First-principles data

BLYP gives ScGaF6 [Fm-3m, No. 225] (remark: doubtful: it includes the strain energy of another functional's geometry) a formation energy of -3.50 eV/atom.

MACE-MPA-0 (machine-learned potential) predicts that Ta2VSiC4 [P3m1, No. 156] has a formation energy of -0.03 eV/atom.

PET-MAD-S 1.6 (machine-learned potential) predicts that Ta2GaC [R-3m, No. 166] has a formation energy of -0.55 eV/atom.

rMS-RPBEl predicts that Sr2SiO4 [I4/mmm, No. 139] has a formation energy of -2.65 eV/atom. When Sr2SiO4 (phase not stated) is measured, the formation enthalpy is -2304.5 kJ/mol (298 K).

RPA@r2SCAN gives V3Cr [P4/mmm, No. 123] a formation energy of -0.02 eV/atom.

LAK predicts that Pb2SnSTeSe [Imm2, No. 44] has a formation energy of -0.52 eV/atom.

DFT (r2SCAN) predicts that Cs2AgIrCl6 [Fm-3m, No. 225] has a formation energy of -1.35 eV/atom.

DFT (LDA) predicts that Ga3BN3P [P3m1, No. 156] has a formation energy of -0.68 eV/atom.

rev-vdW-DF2 gives YHfZr [P3m1, No. 156] a formation energy of 0.11 eV/atom.

TM gives ordered ScAl0.75Ga0.25O3 [P-1, No. 2] a formation energy of -3.24 eV/atom.

rev-vdW-DF2 predicts that SnS2 [Fd-3m] has a formation energy of -0.53 eV/atom. In experiments on SnS2 (P-3m1), the formation enthalpy is -167 kJ/mol (298 K).

r2SCAN+rVV10 predicts that PbZn4SSe4 [R3m, No. 160] has a formation energy of -0.73 eV/atom.

hybrid DFT (HSE06) predicts that Cu3Ag3Al2 [P-62m, No. 189] (remark: doubtful: it includes the strain energy of another functional's geometry) has a formation energy of -0.09 eV/atom.

hybrid DFT (HSE06) predicts that RuCu2Al3 [P4/mmm, No. 123] has a formation energy of -0.53 eV/atom.

optB86b-vdW predicts that ordered In0.75Ga0.25TeI [P1, No. 1] (remark: doubtful: it includes the strain energy of another functional's geometry) has a formation energy of -0.53 eV/atom.

LAK gives TaW2Nb [F-43m] a formation energy of -0.02 eV/atom.